BaSi [Cmcm] / r2SCAN+rVV10 / calculated E_g 0.00 eV
monoclinic TbCuS2 [P21/c] / HSE (remark: 4f levels left out) / calculated E_g 2.18 eV